DFT results

Formula  Symmetry  Case  Theory  Remark  Result
EuMoO4F (100) surface  No. 14  O-terminated, with half a layer of O, Mo, O and O beneath, from the bulk band edges  DFT-r2SCAN  -  EA 8.3 eV
Sr2InNbO6  P21/c  Dy on Sr's site  r²SCAN with HSE06 band edges  further charges may be stable  non-4f unpaired-electron count for net charge +1 0.00; non-4f unpaired-electron count for net charge 0 1; non-4f unpaired-electron count for net charge -3 0.00
Hg2ZnS3 (100) surface  No. 36  HgS-terminated, with ZnS beneath  DFT-r2SCAN  -  outward relaxation of surface S atoms relative to the slab center 0.12 Å; outward relaxation of surface Hg atoms relative to the slab center -0.46 Å
magnesium oxide  -  Ti-B pair (Ti(Mg)–B(Mg))  PBE0  B_Mg–Ti_Mg(-2) has rearranged away from the named sites; the host may rearrange around B_Mg–Ti_Mg(-2); some electrons of B_Mg–Ti_Mg(-2) may be the host's own; B_Mg–Ti_Mg(-3) can rearrange into a lower defect; B_Mg–Ti_Mg(-3) has rearranged away from the named sites; the host may rearrange around B_Mg–Ti_Mg(-3); some electrons of B_Mg–Ti_Mg(-3) may be the host's own; B_Mg–Ti_Mg can rearrange into a lower defect  (2-/3-) charge transition level above the VBM 6.45 eV
HoOs2Si2 (103) surface  No. 139  Os-terminated, with Si beneath  DFT-r2SCAN  -  azimuthally averaged tensile surface stress 0.5 N/m
sulvanite Cu3VS4  -  neutral Cu-site vacancy (v(Cu)), Cu-rich  DFT-r2SCAN  -  ΔEf without atomic relaxation 1.37 eV
hafnium oxide  No. 29  In atom occupying a Hf lattice site (In(Hf))  DFT-r2SCAN  the host may rearrange around In_Hf(+1)  (+/0) charge transition level above the VBM -0.11 eV
BaYMn2O5 (101) surface  No. 123  terminated by half a layer of Ba, with O beneath  DFT-r2SCAN  -  local moment on the manganese atoms nearest the surface 3.82 Bohr magnetons
CaTa2O(P4O13)(P2O7)  No. 12  N atom occupying an O lattice site (N(O)), site 8j at 0.09 0.38 0.97  r²SCAN with HSE06 band edges  -  luminescence band width at room temperature for capture of an electron by the defect with charge 0 0.88 eV
CoPt8 (301) surface  No. 139  CoPt8-terminated, with CoPt8 beneath  DFT-r2SCAN  -  electron work function 5.5 eV
3R-AgScO2  -  Sc-site vacancy (V(Sc))  r²SCAN with HSE06 band edges  further charges may be stable  (2-/3-) charge transition level above the VBM 0.95 eV; (2-/3-) charge transition level below the CBM 2.56 eV
BaNi9As5  P63/mmc  dilute Al solute  DFT-r2SCAN  it replaces As; with a chemical potential of -1.15 eV for the replaced atom  enthalpy of solution from the pure element -0.93 eV